Calculations on the band of the Si-Cl stretch of Cl bonded to Si (one mode per cell) at the reacting site after the step BCl3(g) → BCl2* + Cl* (at the two atoms of one dimer (bare Si and bare Si)) on Si(001)-(2×1) surface terminated with hydrogen except at the reaction site (2.4 nm² cell) with rev-vdW-DF2 (remark: the product may have lower forms) yield an avg. bond length (stretching bonds) of 2.102 angstrom.

Calculations on the band of the N-H stretch of NH bonded to C and Hf (one mode per cell) at the reacting site after the step O-HfCl3* + MeNH2 → O-HfCl2(NHMe)* + HCl (earlier: HfCl4 binds at O-H and loses Cl as HCl) on OH-terminated α-cristobalite SiO2(101) with 4.9 single Si-OH groups per nm² (1.6 nm² cell) with r2SCAN+rVV10 (remark: the product may have lower forms) yield an avg. bond length (stretching bonds) of 1.018 angstrom and a bond-parallel Cartesian force constant k∥ between the two bonded atoms of 39.6 eV/Å².

With DFT-PBEsol, we obtain for the band of the C-H stretch of CH bonded to three C (16 modes per cell) on diamond(111) with 1 ML of H (one on each surface C atom) (0.9 nm² cell) an avg. bond length (stretching bonds) of 1.116 angstrom.

Calculations on the band of the N-H stretch of hydrogen-bonded NH2 bonded to Hf and Si (one mode per cell) at the reacting site before the step N-HfCl3* + N2H4 → N-HfCl2(NHNH2)* + HCl (earlier: HfCl4 binds at N-H and loses Cl as HCl) on β-Si3N4(0001) with NH2 and NH coverages of 6.0 and 6.0 nm⁻² (1.5 nm² cell) with rev-vdW-DF2 yield an avg. bond length (stretching bonds) of 1.036 angstrom.